Within r²SCAN, Al3 In1 N4 [#8] is found to have a lattice thermal conductivity along the most conductive direction at 300 K (r2SCAN) of 109.28 W/m-K.
Within r²SCAN, magnesium hafnate (MgHfO3) [#161] is found to have a lattice thermal conductivity along the most conductive direction at 300 K (r2SCAN) of 13.54 W/m-K.
gahnite (zinc aluminate) was studied in r²SCAN, where its lattice thermal conductivity along the most conductive direction at 300 K (r2SCAN) equals 29.18 W/m-K.
C2A (Ca2Al2O5) [#46] was studied in r²SCAN, where its lattice thermal conductivity along the most conductive direction at 300 K (r2SCAN) equals 6.22 W/m-K.